the reaction Ir(cyclo[CCH2CH2CHCHCH2CH2CH])(Cp)* → Ir(Cp)* + cyclo[CCH2CH2CHCHCH2CH2CH]* on Ir(111)
functional: harmonic transition-state theory on r²SCAN+rVV10//rev-vdW-DF2
remark: the same calculation in rev-vdW-DF2 missed its lab check on barriers; an adsorbate's ring lies on the surface, and has nearly left its metal; no saddle was found on the path
decadic logarithm of the forward rate coefficient in s⁻¹ at 200 °C: -1.0
decadic logarithm of the forward rate coefficient in s⁻¹ at 300 °C: 1.8
decadic logarithm of the forward rate coefficient in s⁻¹ at 400 °C: 3.7

amorphous oxide with a metal composition of In:Ga:Zn = 1:2:1, O atom (neighbours Ga at 1.82 Å (which has 4 O), Ga at 1.84 Å (5 O), Ga at 2.08 Å (5 O)), quenched, defect-free, sample ID 6, 1 eV broadening applied, energy calibrant: measured ZnO peak
functional: r²SCAN with a full core hole
remark: such values missed their lab check; a learned potential made the glass
O K-edge absorption onset at a cross section of 0.25 Mb: 532.63 eV
intensity-weighted mean energy of the O K-edge absorption (528–548 eV): 538.93 eV
photon energy of the 1st of 3 absorption maxima at the oxygen K edge: 534.9 eV
position of the 2nd of 3 oxygen K-edge absorption peaks: 536.9 eV
O K-edge photoabsorption peak location (no. 3 of 3): 545.6 eV

luzonite Ga0.75Al0.25As (P-43m, cubic), Al-site Sb, ordered alloy
functional: DD-RSH-CAM
highest stable charge state: 2 e

amorphous Ga-Zn oxide (Ga:Zn = 1:2), O atom (bonded to 4 Zn; 3.02 Å from the defect) at an O vacancy (charge +2; the missing O was bonded to 1 Ga and 2 Zn; nearest metals Ga at 1.9 Å, Zn at 2.6 Å, Zn at 3.0 Å, Ga at 3.0 Å and Zn at 3.6 Å)
functional: r²SCAN
remark: not checked against measurements; a learned potential made the glass; without the cell's charged background, about 0.2 eV higher per unit of positive charge; with the core hole its sign may differ
ΔEB(O 1s, initial state) with respect to the pristine-film O average: -0.13 eV
initial-state O 1s core-level shift (CLS) from the same atom's binding energy in the pristine structure: 0.09 eV